First-principles data

Calculations on oxygen interstitial near the heterointerface of an amorphous SiO$_{2}$ film on amorphous InGaZnO$_{4}$ (1.2 Å into the amorphous InGaZnO4 from interface 1, bonded to 1 In + 1 O at charge +2, bonded to 2 Ga + 1 In at charge -2) with HSE06 (remark: one site in one model; this method missed its lab check) yield an isotropic O-17 hyperfine coupling of the atom with the most spin (charge state +1) of -51.6 MHz.
Calculations on fluorine interstitial near the heterointerface of an amorphous Al$_{2}$O$_{3}$ film on amorphous InGaZnO$_{4}$ (0.2 Å into the amorphous Al2O3 from interface 1, bonded to 2 Al at charge +1, bonded to 3 Al at charge -1) with HSE06 (remark: one site in one model; this method missed its lab check) yield an isotropic O-17 hyperfine coupling of the atom with the most spin (charge state 0) of -77.1 MHz.